DFT results

1. hydroxylated monoclinic HfO$_2$ (001) slab, 7.6 bridging OH per nm², 7.6 OH per nm² replaced by Cl, reaction OH(surface) + 1/2 Cl2(g) → Cl(surface) + 1/2 O2(g) + 1/2 H2(g), 1.05 nm² surface cell: RPBE//r2SCAN+rVV10 (remark: not checked against measurements) coverage-averaged reaction energy, 0 → this coverage 1.74 eV
2. the gas-phase reaction RhF2 → RhF + F: r2SCAN-D4//PBE0-D3(BJ) (remark: not checked against measurements; spin-orbit coupling is treated only roughly; the program warned about an electronic state) BDE_298 451.4 kJ/mol
3. NH$_2$/diamond(100)-(2×1) with one H on every dimer atom, associative (non-dissociative) adsorption at 0.99 nm⁻²: r2SCAN+rVV10 shortest nonbonded distance from N of the adsorbed species to H of the substrate surface 2.13 Å, maximum adsorption-induced N–H bond length change 0.001 Å
4. aqueous cleavage of the Si-O bond of Si(CH3)3-OSiH3 (a cluster model of a low-k organosilicate) by HO2⁻ (keeping its O-O bond), associative attack at 1 molar etchant, with 3 more water molecules included explicitly: ωB97M-V/SMD//B3LYP-D4 (remark: this method missed its lab check) relative electronic energy of the pre-reactive complex (separated reactants set to zero) -30.0 kJ/mol, electronic energy change from the separated reactants to the first transition state (forming the Si-O bond) -4.8 kJ/mol, electronic energy of the intermediate adduct with respect to the isolated reactants -16.0 kJ/mol, ΔE(TS2, Si–O cleavage) relative to separated reactants -6.0 kJ/mol, electronic energy of the product complex relative to the isolated reactants -45.8 kJ/mol
5. rearranged OH-terminated amorphous Ta$_2$O$_5$ after adsorption of 6.3 HF/nm², 1.27 nm² surface cell: r2SCAN+rVV10 (remark: a rebuilt layer, which a real surface needn't reach; one patch of a glass that a learned potential made) mean net atomic charge (Bader) of added H with 1 O neighbours 0.64 e, mean H-O bond length for added H bonded to 1 O 0.977 Å
6. amorphous In-Ga-Zn oxide (In:Ga:Zn = 1:1:2), 90 O atoms, defect-free, quenched sample 5: r2SCAN meta-GGA (remark: not checked against measurements; a learned potential made the glass) average initial-state chemical shift in O 1s binding energy for the 3 atoms coordinated to 1 In and 2 Ga, with respect to the mean over all oxygen atoms 0.19 eV, initial-state ⟨ΔE$_B$⟩ for O 1s (13 sites coordinated by 1 In, 1 Ga and 1 Zn, relative to ⟨E$_B$⟩ of all O sites) -0.23 eV, initial-state ⟨ΔE$_B$⟩ for O 1s (8 sites coordinated by 1 In, 1 Ga and 2 Zn, relative to ⟨E$_B$⟩ of all O sites) 0.37 eV, average initial-state chemical shift in O 1s binding energy for the 4 atoms coordinated to 1 In and 2 Zn, with respect to the mean over all oxygen atoms -0.66 eV, average initial-state chemical shift in O 1s binding energy for the 4 atoms coordinated to 1 In and 3 Zn, with respect to the mean over all oxygen atoms -0.12 eV, mean initial-state 1s binding energy of the 5 O atoms bound to 4 Zn minus that of all O atoms -0.19 eV
7. indium gallium oxide (amorphous, 1 In per 1 Ga), O atom (neighbours In at 2.19 Å (which has 4 O), In at 2.20 Å (5 O), In at 2.21 Å (6 O), In at 2.24 Å (5 O); 2.76 Å from the defect) at an O vacancy (charge 0; the missing O was bonded to 2 In and 1 Ga; nearest metals Ga at 1.7 Å, In at 1.9 Å, In at 2.0 Å, Ga at 3.7 Å and In at 3.7 Å), 1 eV line broadening, absolute energy scale set by the measured peak of ZnO: r2SCAN with a full core hole (remark: not checked against measurements; a learned potential made the glass; the structure isn't a minimum in HSE06) O K-edge XAS peak cross-section (1st of 3 peaks) 1.09 Mb, σ$_{peak}$ (O K-edge, 2nd of 3 peaks) 0.62 Mb, O K-edge XANES peak cross-section (peak 3 of 3) 0.91 Mb
8. thermal ALD of Mo3Si on Si-terminated Mo3Si(110) from MoCl5, then SiH3CH3, doses: 10 Pa for 2 s then 100 Pa for 10 s, with 5 s purges: a mean-field microkinetic model on RPBE//rev-vdW-DF2 (worse than guessing on published processes) (remark: this model missed its lab check; saturation is unsure, as dense layers rebuild the surface; no growth of Mo3Si, with solid C favoured; that may be false, as this functional puts deposition too far uphill) net Mo growth per cycle at 200 °C 0.00 atoms/nm², net Si growth per cycle at 200 °C 0.00 atoms/nm², net Mo growth per cycle at 300 °C 0.025 atoms/nm², net Si growth per cycle at 300 °C 0.051 atoms/nm², net Mo growth per cycle at 400 °C 0.00 atoms/nm², net Si growth per cycle at 400 °C 0.00 atoms/nm²
9. wurtzite AlN co-doped with Sr (12.5% of cation sites) and Zr (12.5% of cation sites), unstressed, disorder represented by a single Al$_{36}$Sr$_6$Zr$_6$N$_{48}$ quasirandom cell: r2SCAN+rVV10 piezoelectrically stiffened longitudinal sound velocity along the c axis 8.39 km/s
10. indium gallium oxide (amorphous, 3 In per 1 Ga), O atom (bonded to 3 In; 3.21 Å from the defect) at interstitial H (charge -1; as a hydroxyl; nearest metals In at 2.6 Å, In at 2.7 Å, In at 2.8 Å, In at 2.9 Å and In at 3.1 Å): HSE06 on r2SCAN geometries (remark: such values missed their lab check; a learned potential made the glass; it may ionize in a larger cell; metals trap two of the electrons, and in HSE06 such forms are almost never as stable as charge +1) oxygen-17 quadrupolar coupling C_Q 5.46 MHz
11. the gas-phase dissociative ionization e⁻ + NiO(OH) → Ni(OH) + O⁺ + 2 e⁻: ωB97M-V//ωB97X-D3(BJ) (remark: not checked against measurements) thermochemical onset at 0 K 17.48 eV
12. bond-switch-generated a-SiO$_2$ of normal density, one NH3 molecule, saddle-point configuration at one amorphous cell's Si7O7 ring bottleneck, nearest atom 1.94 Å from the center in the gas-free matrix, minimum penetrant–matrix distance H–O 1.79 Å: r2SCAN+rVV10 (remark: the glass is a bond-switching model) 7th highest harmonic vibrational wavenumber of the guest in the rigid glass 870 cm-1, 8th highest harmonic vibrational wavenumber of the guest in the rigid glass 750 cm-1, 9th highest harmonic vibrational wavenumber of the guest in the rigid glass 490 cm-1, 10th highest harmonic vibrational wavenumber of the guest in the rigid glass 370 cm-1, 11th highest harmonic vibrational wavenumber of the guest in the rigid glass 230 cm-1
13. melt-quenched amorphous InGaZnO$_4$ (quench rate 270 K/ps), O atom (bonded to 3 In; 3.90 Å from the defect) at interstitial H (charge -1; as H on metal; nearest metals In at 1.8 Å, In at 2.8 Å, Zn at 3.1 Å, Ga at 3.1 Å and Zn at 3.3 Å): r2SCAN meta-GGA (remark: not checked against measurements; a learned potential made the glass; usually not the lowest form at this charge; without the cell's charged background, about 0.2 eV higher per unit of positive charge; with the core hole its sign may differ) initial-state oxygen 1s core-electron binding energy minus its mean value in the film without defects -0.40 eV, initial-state O 1s core-level binding energy shift relative to the same atom in the defect-free structure -0.38 eV
14. Ca/W co-substituted ZrO$_2$ (monoclinic, P21/c) with cation fractions of 6.25% and 6.25%, respectively, unstressed, disorder represented by a single Zr$_{28}$Ca$_2$W$_2$O$_{64}$ quasirandom cell: r2SCAN+rVV10 (remark: not checked against measurements) shortest edge length of the pseudo-cubic unit cell 5.129 Å, length of the middle pseudocubic axis 5.238 Å, longest pseudocubic lattice parameter 5.277 Å
15. gaseous MnBr(CO)⁺, cation of: bromo(carbonyl)manganese: ωB97M-V//ωB97X-D3(BJ) ground state multiplicity M 6
16. Ti$_2$N [P4$_2$/mnm], F hopping between interstitial positions, at the highest-energy transition state for diffusion along [001], F coordinated by 4 Ti and 4 N: r2SCAN meta-GGA lower F vibrational frequency ħω normal to the jump path in a rigid host lattice 54 meV, higher vibrational energy ħω of F perpendicular to the migration path (host atoms fixed) 54 meV